Simulation summary

gas-phase H₂ activation by RhH(CO)₃ through oxidative addition to yield RhH₃(CO)₃ was studied in ωB97X-D3(BJ), where its molar entropy of the transition structure for elementary step 1 of 2 on the singlet PES relative to the separated reactants (298 K, 1 bar) equals -86.6 J/(mol K) and its change in zero-point energy from the free reactants to the transition state of step 1 of 2 on the singlet surface equals 3.6 kJ mol⁻¹.

Within ωB97X-D3(BJ), the gas-phase formation of RhH(CO)₂ and SiCl(CH₃)₃ from RhCl(CO)₂ and SiH(CH₃)₃ via ligand exchange is found to have a molar entropy of the transition structure for elementary step 2 of 2 on the singlet PES relative to the separated reactants (298 K, 1 bar) of -180.0 J/(mol K) and a change in zero-point energy from the free reactants to the transition state of step 2 of 2 on the singlet surface of 1.4 kJ mol⁻¹.

Within ωB97X-D3(BJ), the gas-phase ligand exchange WH2Cp2 + AlCl3 → WH2CpCl + AlCpCl2 is found to have a molar entropy of the transition structure for elementary step 1 of 2 on the singlet PES relative to the separated reactants (298 K, 1 bar) of -184.5 J/(mol K) and a change in zero-point energy from the free reactants to the transition state of step 1 of 2 on the singlet surface of 3.9 kJ mol⁻¹.

the gas-phase abstraction MoO2I2 + SiCl3 → MoO2I + SiCl3I was studied in ωB97X-D3(BJ), where its transition-state entropy at 298 K and 1 bar (relative to the separated reactants, doublet path) equals -163.9 J/(mol K) and its zero-point contribution to the transition-state enthalpy (relative to the separated reactants, doublet path) equals 0.3 kJ/mol.

Within ωB97X-D3(BJ) (ωB97X-V for some structures), the gas-phase formation of MoH(O)F₃ and Al(CH₃)₂F from MoOF₄ and AlH(CH₃)₂ via ligand exchange is found to have a molar entropy of the transition structure for elementary step 2 of 2 on the singlet PES relative to the separated reactants (298 K, 1 bar) of -168.6 J/(mol K) and a change in zero-point energy from the free reactants to the transition state of step 2 of 2 on the singlet surface of 8.9 kJ mol⁻¹.

Within ωB97X-D3(BJ), gas-phase Si₂H₆ activation by NiCl₂ through oxidative addition to yield Ni(SiH₃)₂Cl₂ (remark: spin-contaminated) is found to have a transition-state entropy at 298 K and 1 bar (relative to the separated reactants, singlet path) of -161.5 J/(mol K) and a zero-point contribution to the transition-state enthalpy (relative to the separated reactants, singlet path) of 3.7 kJ/mol.

Within ωB97X-D3(BJ), the gas-phase formation of MoHF₅ and Al(CH₃)₂F from MoF₆ and AlH(CH₃)₂ via ligand exchange is found to have a molar entropy of the transition structure for elementary step 2 of 2 on the singlet PES relative to the separated reactants (298 K, 1 bar) of -169.8 J/(mol K) and a change in zero-point energy from the free reactants to the transition state of step 2 of 2 on the singlet surface of 12.9 kJ mol⁻¹.

the gas-phase ligand exchange Ru(EtCp)(dmpd) + AlH3 → RuH(dmpd) + AlH2(EtCp) (dmpd: 2,4-dimethylpentadienyl) was studied in ωB97X-D3(BJ), where its molar entropy of the transition structure for elementary step 1 of 2 on the singlet PES relative to the separated reactants (298 K, 1 bar) equals -165.2 J/(mol K) and its change in zero-point energy from the free reactants to the transition state of step 1 of 2 on the singlet surface equals 7.4 kJ mol⁻¹.

Within ωB97X-D3(BJ), the gas-phase ligand exchange Ir(Me-amd)(CO)2 + BH3 → IrH(CO)2 + BH2N(C(CH3)(NCH3))(CH3) (Me-amd: N,N'-dimethylacetamidinate) is found to have a molar entropy of the transition structure for elementary step 1 of 2 on the singlet PES relative to the separated reactants (298 K, 1 bar) of -186.2 J/(mol K) and a change in zero-point energy from the free reactants to the transition state of step 1 of 2 on the singlet surface of 17.7 kJ mol⁻¹.

the gas-phase silylation MoO2Cl2 + Si2H6 → MoO2(SiH3)Cl + SiH3Cl was studied in ωB97X-D3(BJ), where its transition-state entropy at 298 K and 1 bar (relative to the separated reactants, singlet path) equals -167.9 J/(mol K) and its zero-point contribution to the transition-state enthalpy (relative to the separated reactants, singlet path) equals 8.2 kJ/mol.

the gas-phase ligand exchange MoOCl4 + AlH(CH3)2 → MoH(O)Cl3 + Al(CH3)2Cl was studied in ωB97X-D3(BJ), where its molar entropy of the transition structure for elementary step 2 of 2 on the singlet PES relative to the separated reactants (298 K, 1 bar) equals -178.7 J/(mol K) and its change in zero-point energy from the free reactants to the transition state of step 2 of 2 on the singlet surface equals 9.9 kJ mol⁻¹.

the gas-phase protolysis Mo(CH2CHCH2)Cp(CO)2 + HCl → MoCpCl(CO)2 + CH3CHCH2 was studied in ωB97X-D3(BJ), where its molar entropy of the transition structure for elementary step 2 of 2 on the singlet PES relative to the separated reactants (298 K, 1 bar) equals -142.7 J/(mol K) and its change in zero-point energy from the free reactants to the transition state of step 2 of 2 on the singlet surface equals 10.2 kJ mol⁻¹.

the gas-phase ligand exchange Co(CH2CHCH2)(CO)3 + Si2H6 → CoH(CO)3 + CH2CHCH2SiH2SiH3 was studied in ωB97X-D3(BJ) (remark: a structure keeps a stray imaginary mode), where its transition-state entropy at 298 K and 1 bar (relative to the separated reactants, singlet path) equals -155.1 J/(mol K) and its zero-point contribution to the transition-state enthalpy (relative to the separated reactants, singlet path) equals 0.0 kJ/mol.

CuCl + N₂O → CuOCl + N₂ (O transfer, gas phase) was studied in ωB97X-D3(BJ), where its transition-state entropy at 298 K and 1 bar (relative to the separated reactants, triplet path, step 2 of 2) equals -99.6 J/(mol K) and its zero-point contribution to the transition-state enthalpy (relative to the separated reactants, triplet path, step 2 of 2) equals -10.0 kJ/mol.

the gas-phase ligand exchange Pt(CH3)2(cod) + AlCl3 → Pt(CH3)(cod)Cl + Al(CH3)Cl2 (cod: 1,5-cyclooctadiene) was studied in ωB97X-D3(BJ), where its transition-state entropy at 298 K and 1 bar (relative to the separated reactants, singlet path) equals -189.8 J/(mol K) and its zero-point contribution to the transition-state enthalpy (relative to the separated reactants, singlet path) equals 4.3 kJ/mol.

the gas-phase addition Ta((CH3)3CN)(N(CH3)2)3 + BH3 → TaH(BH2NC(CH3)3)(N(CH3)2)3 was studied in ωB97X-D3(BJ), where its molar entropy of the transition structure for elementary step 2 of 2 on the singlet PES relative to the separated reactants (298 K, 1 bar) equals -174.9 J/(mol K) and its change in zero-point energy from the free reactants to the transition state of step 2 of 2 on the singlet surface equals 13.8 kJ mol⁻¹.